{"compound": "clean GaAs(110)", "system": "reaction AsH3(g) → AsH2* + H* (dissociative adsorption; AsH2 goes to the Ga atom and H to the Bi atom) at two bonded surface atoms (bare Ga and bare Bi), 1.35 nm² cell", "method": "r2SCAN+rVV10", "As-Ga distance at the transition state (a bond that the reaction forms) [Å]": 2.59, "H-Bi distance at the transition state (a bond that the reaction forms) [Å]": 2.22, "As-H distance at the transition state (a bond that the reaction breaks) [Å]": 2.09, "lower bound on the transition state's imaginary frequency [cm-1]": 548}